{"compound": "LaNi2Al3", "space_group": "Cmcm", "system": "r2SCAN structure, axes c < b < a", "method": "PBEsol + Boltzmann transport with a constant relaxation time", "remark": "the same calculation in r2SCAN missed its lab check on Hall coefficients for a constant mean free path; the mean Hall coefficient's sign depends on the scattering that is assumed", "initial slope dρ_H/dB of the ordinary Hall resistivity for B ∥ a at 295 K (negative if electron-like) [×10⁻¹⁰ m³/C]": 4.29, "ordinary Hall effect (OHE) coefficient in a weak b-axis magnetic field at 295 K (negative for electrons) [×10⁻¹⁰ m³/C]": 3.80, "R_H (ordinary, B → 0, B ∥ c, T = 295 K, negative if electron-like) [×10⁻¹⁰ m³/C]": -5.05, "ordinary Hall coefficient R_0 in the weak-field limit at 295 K, averaged over directions (negative for electron-like carriers) [×10⁻¹⁰ m³/C]": 1.01}
{"compound": "amorphous InGaZnO4", "system": "O atom (bonded to 1 In, 1 Ga and 1 Zn at 1.80 to 2.18 Å), non-defective cell, melt-quench realization 1", "method": "LAK on r2SCAN geometries", "remark": "such values missed their lab check; a learned potential made the glass", "oxygen-17 quadrupolar coupling C_Q [MHz]": 4.40}
{"compound": "Gd-doped wurtzite AlN with Gd on 33.3% of cation sites", "system": "(0001) layer under equibiaxial strain of +1%, one Al32Gd16N48 special quasi-random cell, domain-wall-free polarity inversion through the h-BN-like layered structure", "method": "r²SCAN", "remark": "the same calculation in r2SCAN+rVV10 missed its lab check; real films switch at far lower fields", "intrinsic E_c from the steepest slope of the path (forward) [MV/cm]": 30.3, "intrinsic coercive field for backward switching, from the steepest slope of the energy path [MV/cm]": 30.9}
{"compound": "amorphous HfO2 with 6.7 F per nm²", "system": "reaction aniline → NHPh* + H* (by N-H scission), 1.19 nm² cell, gas at 10 Pa", "method": "transition-state theory on rev-vdW-DF2//r2SCAN+rVV10", "remark": "this method missed its lab check on sticking probabilities; includes a rearrangement of the surface; one patch of a glass that a learned potential made; the slab has a lower form; with estimated vibrations", "Arrhenius activation energy of the surface reaction starting from the adsorbed state at 250 °C [eV]": 1.21, "decadic logarithm of the rate coefficient in s⁻¹ for reaction out of the adsorbed state at 250 °C": 0.9, "log10(forward TOF / s⁻¹) at 250 °C, without the back reaction": -0.5}
{"compound": "bare Mo(110) surface", "system": "reaction Mo(NMe2)4 → Mo(NMe2)3* + NMe2* (Mo(NMe2)4 = tetrakis(dimethylamido)molybdenum), slab cell with a surface area of 1.12 nm²", "method": "r2SCAN+rVV10", "remark": "this method missed its lab check on barriers; a higher saddle may lie on the way; other bonds change too", "apparent barrier (transition state vs. separated reactants) [eV]": -4.27}
{"compound": "MgO:Be (rock salt, 4 Be_Mg in 16 f.u.)", "system": "one quasi-random cell, (001) film at +2% biaxial strain, space group P1, pseudocubic axes a ≤ b, single domain at 0 K and fixed strain", "method": "r2SCAN+rVV10 with PBEsol's Born charges and ε∞", "remark": "this method missed its lab check; r2SCAN+rVV10 misses the rise in permittivity seen in real (Be,Mg)O films", "smallest principal value of the zero-frequency dielectric tensor": 8.50, "median eigenvalue of the static permittivity tensor ε_s": 10.3, "static dielectric constant ε_s (largest principal component)": 11.7}
{"compound": "zinc blende Ge0.5Si0.5", "space_group": "F-43m, #216", "system": "interstitial Ni (Ni_i), ordered model, charge q = 0, n_def = 1×10²⁰ cm⁻³", "method": "HSE06 (partly with r2SCAN force constants) + T-matrix and Boltzmann transport", "remark": "the same calculation in r2SCAN missed its lab check; the real, disordered material conducts heat much less well; rough, as an atom is too loosely held to be harmonic", "avg. phonon-defect scattering rate (ΔIFC only, f = 0.5 THz) [ns⁻¹]": 0.0024, "avg. phonon-defect scattering rate (ΔIFC only, f = 1 THz) [ns⁻¹]": 0.043, "avg. phonon-defect scattering rate (ΔIFC only, f = 1.5 THz) [ns⁻¹]": 0.27, "avg. phonon-defect scattering rate (ΔIFC only, f = 2 THz) [ns⁻¹]": 1.6, "avg. phonon-defect scattering rate (ΔIFC only, f = 3 THz) [ns⁻¹]": 36, "avg. phonon-defect scattering rate (ΔIFC only, f = 4 THz) [ns⁻¹]": 48}
{"compound": "BH2OC(CF3)(CHC(CF3)(O)) on the (0001) surface of ruthenium", "method": "detailed balance with unit sticking on rev-vdW-DF2", "remark": "this method missed its lab check on binding energies", "log10 of the desorption rate constant in s⁻¹ at 200 °C": -15.5, "log10 of the desorption rate constant in s⁻¹ at 300 °C": -9.4, "log10 of the desorption rate constant in s⁻¹ at 400 °C": -5.2}
{"compound": "SiHCl3 on Co/Si-terminated CoSi2(110)", "method": "detailed balance with unit sticking on r2SCAN+rVV10//rev-vdW-DF2", "remark": "the same calculation in rev-vdW-DF2 missed its lab check on binding energies; some starts fell apart, so it may be short-lived", "log10 of the desorption rate constant in s⁻¹ at 200 °C": 11.6, "log10 of the desorption rate constant in s⁻¹ at 300 °C": 12.3, "log10 of the desorption rate constant in s⁻¹ at 400 °C": 12.7}
{"compound": "aqueous oxidation of the Si-C bond of SiF3-CH3 (a cluster model of a low-k organosilicate) by peracetic acid", "system": "microsolvated by 3 additional H2O, c(etchant) = 1 mol/L, oxidation in multiple steps", "method": "PBE0-D3(BJ)/SMD//B3LYP-D4", "remark": "this method missed its lab check", "Gibbs energy of activation at 25 °C taken as the largest increase from the reactants or any preceding minimum [kJ/mol]": 122.3, "base-10 logarithm of the per-bond Eyring rate in s⁻¹ at 25 °C and an etchant concentration of 1 mol L⁻¹": -8.6}
{"compound": "aqueous [SnF(OH)(H2O)2]", "system": "seesaw, singlet", "method": "ωB97M-V/SMD//B3LYP-D4 with 12 explicit outer waters", "total IAO charge on the outer water molecules [e]": -0.04}
{"compound": "isolated Sr⁰–Mo⁰ atom pair", "system": "b = 0 trajectory on the lowest electronic state found, as a function of relative translational energy", "method": "scalar-relativistic LDA", "remark": "not checked against measurements", "r_min at 1 eV [Å]": 2.001, "r_min at 3 eV [Å]": 1.840, "r_min at 10 eV [Å]": 1.635, "r_min at 30 eV [Å]": 1.417, "r_min at 100 eV [Å]": 1.147, "r_min at 300 eV [Å]": 0.905}
{"compound": "O-covered TiN(111) (1 ML O in the sites the next N layer would occupy), 1/3 of the O carrying H", "system": "bis(dimethylamino)dimethylsilane adsorbed, slab cell with a surface area of 0.93 nm²", "method": "transition-state theory on r2SCAN+rVV10", "remark": "not checked against measurements", "Arrhenius activation energy of molecular desorption at 250 °C [eV]": 1.13, "lg(A/s⁻¹) for desorption of the undissociated molecule, T = 250 °C": 18.8, "lg(k_des/s⁻¹), molecular desorption, T = 150 °C": 5.3, "lg(k_des/s⁻¹), molecular desorption, T = 250 °C": 7.9, "lg(k_des/s⁻¹), molecular desorption, T = 350 °C": 9.6, "lg(k_des/s⁻¹), molecular desorption, T = 450 °C": 10.9}
{"compound": "first transition state in the aqueous cleavage of the Ge-Ge bond of Ge(OH)3-GeH3 (a cluster model of germanium) by OH⁻", "system": "3 further explicit waters, etchant at 1 mol/L, associative path; at this point: Ge-O forms", "method": "ωB97M-V/SMD//B3LYP-D4", "bond order (Wiberg) of the Ge–Ge linkage to the departing fragment": 0.90, "q_IAO(central Ge) [e]": 1.33, "IAO charge on the leaving Ge [e]": 0.25, "Wiberg bond index (WBI) for the incipient Ge–O bond": 0.17}
{"compound": "Ta(110) with 4.9×10¹⁴ cm⁻² Cl adsorbed on the terrace", "system": "etch step *TaCl3 + *Cl → TaCl4(g) (the Ta is an adatom, and takes Cl from the terrace), A = 1.23 nm² per surface cell", "method": "r2SCAN+rVV10", "remark": "not checked against measurements; the open-shell product is less sure; the product is barely a minimum", "E_des(product) [eV]": 4.40}
{"compound": "θ-CuAl2(001) (Al-terminated) with one N_ads per cell", "system": "simulation cell covering 144 Å² of surface", "method": "r²SCAN", "mean interatomic distance of bonded Al–N pairs linking added atoms and substrate [Å]": 1.84}
{"compound": "elementary step Si2H6* → SiH3SiH2* + H* on the Si termination of tetragonal MoSi2(112) at 12.1 nm⁻² O precoverage", "system": "lateral cell area: 1.24 nm²", "method": "RPBE//rev-vdW-DF2", "remark": "the layer has a lower arrangement that the search missed; the surface itself rearranges; may include a further rebuilding of the surface; it binds differently on the clean surface", "transition-state energy relative to that on the clean surface, both referenced to the gas phase [eV]": 0.61}
{"compound": "hydroxylated hexagonal-phase La2O3 (0001) (OH coverage = 10.0 nm⁻²)", "system": "reaction OH* + EtSH → SEt* + H2O (surface group's replacement), lateral cell area of 1.20 nm²", "method": "RPBE//r2SCAN+rVV10", "remark": "not checked against measurements; a barrierless path may exist; a higher saddle may lie on the way; a lower path may exist; the product isn't quite the equation's; the saddle covers only a later part of the step", "barrier height with respect to an intermediate [eV]": 0.04, "apparent activation energy (TS relative to the separated reactants) [eV]": 0.18, "reverse reaction barrier measured from an intermediate [eV]": 0.04, "maximum uphill energy along the full pathway through desorption, from any state to any later one [eV]": 0.23}
{"compound": "amorphous ternary oxide containing indium and gallium in a mole ratio of 1 to 1", "system": "In atom (bonded to 5 O; 3.87 Å from the defect) at an O vacancy holding one H (charge -1; as H on metal; the missing O was bonded to 4 In; nearest metals In at 2.1 Å, In at 2.3 Å, In at 2.3 Å, In at 2.6 Å and Ga at 3.1 Å)", "method": "LAK on r2SCAN geometries", "remark": "such values missed their lab check, which had only other elements; a learned potential made the glass; it may ionize in a larger cell; metals trap two of the electrons, and in HSE06 such forms are almost never as stable as charge +1", "¹¹⁵In NQCC (C_Q) [MHz]": -121}
{"compound": "vapor-phase ligand metathesis of HfCl4 with AlH3 giving HfHCl3 and AlH2Cl", "method": "collision-limit rate theory on ωB97M-V//ωB97X-D3(BJ)", "remark": "not checked against measurements; no saddle was found, and the real rate may be far lower", "upper limit to log₁₀ k at 100 °C (high-pressure limit, k in cm³ molecule⁻¹ s⁻¹)": -12.5, "upper limit to log₁₀ k at 200 °C (high-pressure limit, k in cm³ molecule⁻¹ s⁻¹)": -11.5, "upper limit to log₁₀ k at 300 °C (high-pressure limit, k in cm³ molecule⁻¹ s⁻¹)": -10.8, "upper limit to log₁₀ k at 400 °C (high-pressure limit, k in cm³ molecule⁻¹ s⁻¹)": -10.4}
{"compound": "amorphous Al2O3 film surface with an areal OH density of 7.2/nm²", "system": "reaction O-H* + MoO2Br2 → O-MoO2Br* + HBr at a full inhibitor layer of acetylacetone (enol) (bound by Hacac + OH* → C5H7O2* + H2O; 3.6 per nm²), less one molecule per cell,, slab cell with a surface area of 1.11 nm²", "method": "HSE06-D3(BJ)//r2SCAN+rVV10", "remark": "not checked against measurements; an unconfirmed saddle; one patch of a glass that a learned potential made; the slab has a lower form", "apparent barrier (transition state vs. separated reactants) [eV]": -0.75, "activation barrier relative to the adsorbed state [eV]": 0.50, "E_TS(inhibited) − E_TS(uninhibited), each at its best site [eV]": 0.41}
{"compound": "gas-phase dissociative electron attachment e⁻ + Si(OH)(OEt) → Si(OH) + OEt⁻", "method": "ωB97M-V//ωB97X-D3(BJ)", "remark": "not checked against measurements", "thermodynamic threshold (T = 0 K) [eV]": 3.26}
{"compound": "coherent epitaxial Rh film on Ni(110)", "method": "GGA-PBEsol", "remark": "the same calculation in r2SCAN+rVV10 missed its lab check on wetting; the program warned about an electronic state", "film growth energy per atom for ML 1 with unstrained bulk metal as the reference (negative sign = wetting) [eV]": 0.24, "change in surface energy on adding the first monolayer, relative to the bulk metal [J/m^2]": 0.45, "per-atom atomization energy of the first adsorbed monolayer, to free atoms and the bare substrate [eV]": 6.44}
{"compound": "gas-phase dissociative electron attachment e⁻ + InMe(NH2)2 → InMe(NH2)⁻ + NH2", "method": "CCSD(T)//ωB97X-D3(BJ)", "remark": "not checked against measurements; a structure keeps a stray imaginary mode", "thermodynamic threshold (T = 0 K) [eV]": 1.63}